{"formula": "Li2VNbO6", "sg": "R3", "xc": "GGA-PBE", "ρ [g cm⁻³]": 4.064, "mean NN distance [Å]": 1.852, "unit-cell edge length a [Å]": 5.105, "unit cell dimension c [Å]": 13.78, "mean distance between the vanadium site and the 6 closest atoms [Å]": 1.938}